Task: estimate the AM05 result for TaSbNb2C2S2 in Pmm2 (superlattice with a 1 + 1 repeat).
Answer: heat of formation -0.37 eV per atom

Task: estimate the r²SCAN result for SrMnO3 in P63/mmc.
Answer: heat of formation -2.58 eV per atom

Task: estimate the HSE06 result for a 2D form of SnS2 (2L, θ = 180°, S aligned over a deeper S atom).
Answer: E_vac − E_CBM 5.04 eV

Task: estimate the LDA result for a sheet of WSSe (two layers, parallel, S over Se) (remark: doubtful).
Answer: E_vac − E_CBM 3.59 eV

Task: estimate the rSCAN result for ordered PbSnSeTe0.5S0.5 in P4/mmm (superlattice with a 1 + 1 repeat) (remark: doubtful: it includes the strain energy of another functional's geometry).
Answer: heat of formation -0.44 eV per atom

Q: What does GGA-PBEsol give for MoWAl2N4 in P3m1 (2 + 2 superlattice)?
A: The atomic volume is 11.1 Å³ per atom.

Q: What does r²SCAN give for a sheet of MnS2 (two layers, turned 180°, S over Mn) (remark: doubtful)?
A: The E_vac − E_CBM is 5.57 eV.

Task: estimate the GGA-PBE result for AlAgTe2 in I-42d.
Answer: calculated energy band gap 1.16 eV
Experiment gives AlAgTe2 (I-42d) a band gap of 2.27 eV.

Q: What does GGA-PBE give for CoRu2W in P-6m2?
A: The heat of formation is 0.15 eV per atom.

Q: What does GGA-PBE give for CrVW2N4 in Pmm2 (superlattice with a 2 + 2 repeat)?
A: The electronic density of states near the Fermi level (within about 0.4 eV) is 0.551 states/eV per atom.

Task: estimate the PBE+D3(BJ) result for a 2D form of CdCl2 (two monolayers stacked with a 180° twist, chlorine above chlorine).
Answer: E_vac − E_CBM 4.17 eV

Q: What does LDA give for a 2D form of ordered In0.5Ga0.5Se0.5Te0.5 (bilayer, one layer rotated by 180°, Se directly above In) (remark: doubtful)?
A: The valence band maximum below the vacuum level is 4.80 eV.

Task: estimate the GGA-PBE result for half-Heusler CoMnSb in F-43m.
Answer: electronic density of states near the Fermi level (within about 0.4 eV) 0.637 states/eV per atom, spin polarisation of the electronic states near the Fermi level 67.80 % and maximum spin magnetic moment on a single atom 3.184 μ_B

Q: What does GGA-PBEsol give for Mn2SbAs in P-6m2 (1 + 1 superlattice)?
A: The heat of formation is -0.09 eV per atom.

Task: estimate the PET-OMAD-S (machine-learned potential) result for ordered KSn0.5Ge0.5Sb in P3m1 (superlattice with a 1 + 1 repeat).
Answer: atomic volume 33.4 Å³ per atom

Q: What does SevenNet-0 (machine-learned potential) give for MgLi2GeO4 in C2/m?
A: The heat of formation is -2.14 eV per atom.